Simulation summary

r²SCAN+rVV10 predicts that a surface O atom (bonded to Si, and to Si of the adsorbate; 0.1 Å above the adsorbate-free surface's top heavy atom) beside the adsorbed product of the step O-SiH2I* + H2O → O-SiH2(OH)* + HI (earlier: SiH2I2 binds at O-H and loses I as HI) on SiO2(101) (α-cristobalite, single SiOH: 4.9 nm⁻²) (coverage 0.61 per nm²) (remark: the product may have lower forms) has a d(O–Si) of 1.60 Å and a surface–adsorbate O–Si bond length of 1.62 Å.